Compound & Case & Method & Remark & Result \\
\hline
an O vacancy near the interface of SiO2 on the polar faces of GaN & 6.1 Å into the amorphous SiO2 from interface 1, the Ga face, (0001), of GaN against SiO2, total charge 0, reaction: Si-Si + HF → Si-F + H-Si & r²SCAN & one path at one site in one model; may include a change elsewhere in the stack; not checked against measurements & initial-state energy on the reaction path, measured from the bare neutral site and isolated HF -0.23 eV; E$_{TS}$ relative to neutral site + HF(g) 0.86 eV; final-state energy, E$_{FS}$, with the bare neutral site and HF in the gas phase as the energy zero -3.14 eV \\
a regular Si-Si bond near the interface of SiO2 on Si(001) (model 2) & 1.9 Å into the Si from interface 1, total charge 0, reaction: Si-Si + HF → Si-F + H-Si & RPBE & one path at one site in one model; an end point may not be fully relaxed; the reactants have a lower arrangement; not checked against measurements & initial-state energy on the reaction path, measured from the bare neutral site and isolated HF 0.45 eV \\